First-principles data

compound	symmetry	case	method	result
Ti3VS3Se5	P3m1	+1.5% [1-100] uniaxial strain	rev-vdW-DF2	density of states within about 0.4 eV of the Fermi level 0.506 states/eV per atom; spin polarisation near the Fermi level -9.82 %; largest spin moment on one atom 0.716 μB; energy relative to the unstrained cell 1.607 meV/atom; uniaxial stress, positive in tension 1.728 GPa
CoAgInBi	Pmn21	-	r²SCAN	lattice constant a 3.318 Å; lattice constant b 7.104 Å; lattice constant c 6.954 Å; density 9.941 g/cm³; mean distance to the nearest neighbour 2.663 Å; shortest distance from In to its first shell of neighbours 2.638 Å